Calculated properties

According to DFT (PBEsol), a neutral Zn interstitial in Cd3Zn5S4Se4 (space group P3m1) (48-atom cell, from the pure elements) has a ΔEf of 1.78 eV.
According to DFT (PBEsol), Al8FeMn7 (space group No. 139) (close pair) has a minimum Fe–Fe separation of 2.869 Å.
At the DFT (PBEsol) level, N4TiV3 (space group No. 221) shows an atomic volume of 8.7 Å³ per atom.
According to DFT (r2SCAN), Mg substituting for Ir in A15 IrTi3 (12.5% Mg) has a unit-cell parameter a of 5.027 Å, a ⟨d⟩ from the doped site to its 12 NNs of 2.918 Å and a relative variation of the volume per atom of 1.902 %.
At the HISS level, a neutral Hf-on-Ba antisite in Ba2FeHfO6 (space group No. 225) (30-atom cell) shows a net spin magnetization integrated over the cell of 14 μB and a maximum spin magnetic moment on a single atom of 4.237 μB.
At the DFT (r2SCAN) level, a (100)-oriented surface of GaRhRuTa (space group No. 119) (6.2 Å film) shows a density of states within about 0.2 eV of the Fermi energy of 0.870 states/eV per atom.
At the SOGGA level, a sheet of PbZnSeTe (space group P3m1) (3 layers) shows a computed lowest direct bandgap of 0.724 eV.
According to WC, AgCdS4TlZn (space group No. 82) has an E_f of -0.42 eV/atom.